DFT results

Crystal; Space group; Functional; Result
monoclinic Cs₂BeI₅; Cm; r2SCAN+rVV10; heat of formation -1.1 eV atom⁻¹
tetragonal LaTiRh₂Al; I4̄m2; DFT (r2SCAN); ⟨ε_2^inter⟩ (800–2500 nm) 36
Na3Sc3ZrTe8; R-3m; r2SCAN+rVV10; "principal EFG component V_zz at the Na site -0.104 ×10²¹ V/m²; quadrupole asymmetry parameter for sodium 0.71; abs(C_Q) for Na 0.263 MHz; highest Na NQR frequency 0.142 MHz; principal EFG component V_zz at the Sc site -0.70 ×10²¹ V/m²; quadrupole asymmetry parameter for scandium 0.45"
tetragonal Ca₂FePt₃Si₄; P4̄m2; DFT (r2SCAN); magnitude of the Fe spin magnetic moment with spin-orbit coupling 2.51 μB
Ca2Zn6Ge3; P-62m; DFT (r2SCAN); "C_abs/V of a small sphere in water (400–700 nm) 7.7 μm²/μm³; C_abs/V of a small sphere in water (700–1350 nm) 4.3 μm²/μm³"
MgPdPt2B; P4/mmm; DFT (r2SCAN); "reflectance at 450 nm 55 %; reflectance at 550 nm 60 %; reflectance at 633 nm 57 %; reflectance at 650 nm 56 %"
NiPd2F8; C2/m; r2SCAN+U; "average atomic basin volume of nickel from Bader analysis 8.6 Å3; average atomic basin volume of palladium from Bader analysis 12.5 Å3; average atomic basin volume of fluorine from Bader analysis 12.6 Å3"
triclinic NiP₃O₉; P1̄; r2SCAN+U; "average atomic basin volume of nickel from Bader analysis 8.7 Å3; average atomic basin volume of phosphorus from Bader analysis 2.9 Å3; average atomic basin volume of oxygen from Bader analysis 15.5 Å3"